Calculated properties

tetragonal SnTiSi2O8 (space group I-4m2)
functional: rigid-ion Morse (force field)
C44: 88.60 GPa
Poisson's ratio νH in the Hill approximation: 0.327
longitudinal sound speed in the polycrystalline material: 8.447 km/s
transverse elastic wave velocity in the polycrystal: 4.287 km/s
θD from the mean sound velocity: 654.2 K

Os2CdZn4Ga (space group R-3m)
functional: GGA-PBEsol
near-Fermi-level density of states (DOS, window half-width ≈ 0.2 eV): 0.396 states/eV per atom

rhombohedral Co4PtNi2Al (space group R-3m)
functional: PET-OMat-S (machine-learned potential)
formation energy from the elements: -0.05 eV/atom

orthorhombic ordered Mg0.4Zn0.6O (space group Imm2)
functional: r2SCAN meta-GGA
formation energy from the elements: -2.11 eV/atom